* Ba5Sr4In4 (Cm): r2SCAN normalized volume derivative of the magnetic moment, (V/M)(dM/dV) 2.20, bulk modulus 18.5 GPa
* VMo2Ge (P42/mmc): r2SCAN bulk resistivity times mean free path along the axis where the product is largest 16.6 ×10⁻¹⁶ Ω m²
* Ca4AgAl (P4/mmm): r2SCAN bulk modulus 27 GPa
* tetragonal CoCrO₄ (I4₁md): r2SCAN+U volume-normalised absorption cross-section of a small spherical particle in water over 400–700 nm 10 μm²/μm³, volume-normalised absorption cross-section of a small spherical particle in water over 700–1350 nm 13 μm²/μm³
* monoclinic Rb₃Tm₂BiTe₆ (C2/m): r2SCAN+rVV10 (remark: 4f levels left out) energy above the hull (EAH) 1 meV atom⁻¹, ρ_calc 5.92 g/cm³
* monoclinic K₂La₂PaS₆ (C2/m): r2SCAN+rVV10 shifted to the HSE06 gap long-wavelength index of refraction 2.10, electronic contribution to the dielectric constant 4.43, n(589 nm) 2.51, long-wavelength birefringence 0.193, birefringence Δn at 589 nm 0.664, direct absorption onset at α = 1 μm⁻¹ 2.05 eV
* In4GaBi3 (C2/m): r2SCAN+rVV10 volume-normalised absorption cross-section of a small spherical particle in water over 400–700 nm 6.6 μm²/μm³, volume-normalised absorption cross-section of a small spherical particle in water over 700–1350 nm 1.6 μm²/μm³
* trigonal AgTaTeO₆ (P3̄1c): r2SCAN mean atoms-in-molecules (AIM) charge on Ag 0.79 e, mean atoms-in-molecules (AIM) charge on Ta 3.01 e, mean atoms-in-molecules (AIM) charge on Te 3.41 e, mean atoms-in-molecules (AIM) charge on O -1.20 e
* Ca3La3Pd4 (Amm2): r2SCAN bare intraband plasma frequency ħω_p 2.21 eV, minimum unscreened plasma energy over polarizations 1.95 eV, position of the lowest plasmon resonance 7.61 eV, Q_LSP (−ε′/ε″) at 633 nm 0.26, solar absorptance αs (opaque) 43 %, light transmittance τv of a 10 nm layer 34 %
* orthorhombic CaNi₂O₃(O₂) (Pmmn): HSE06 largest absolute integrated magnetization in any Ni atomic sphere 0.86 Bohr magnetons
* monoclinic Zr₂CuGa₃ (Cm): r2SCAN N(EF) 0.33 per eV per atom
* Ti3ZnGa4 (Pmna): r2SCAN electron occupation of the 3d subshell per titanium atom 3.0, band center ε_3d − EF of occupied Ti states -1.62 eV, electron occupation of the 3d subshell per zinc atom 9.9, band center ε_3d − EF of occupied Zn states -7.77 eV, electron occupation of the 4s subshell per gallium atom 1.1, band center ε_4s − EF of occupied Ga states -6.90 eV
* monoclinic Fe₃CoP₄ (Pm): r2SCAN elastic modulus c44 160 GPa, elastic modulus c55 155 GPa, elastic modulus c66 152 GPa, elastic modulus c15 0.7 GPa, elastic modulus c25 4.0 GPa, elastic modulus c35 1.6 GPa
* triclinic TlTiSn₂Cl₈ (P1̄): HSE06 calculated smallest direct band-gap energy Eg,dir 2.63 eV, calculated band gap with SOC 2.62 eV
* monoclinic TiTaMo (Cm): r2SCAN reflectance at a wavelength of 450 nm 53 %, reflectance at a wavelength of 550 nm 53 %, reflectance at a wavelength of 633 nm 57 %, reflectance at a wavelength of 650 nm 57 %
* monoclinic PdAs₂F₈ (C2/m): r2SCAN+rVV10 average Bader volume per Pd atom 17.5 Å³, average Bader volume per As atom 13.9 Å³, average Bader volume per F atom 14.4 Å³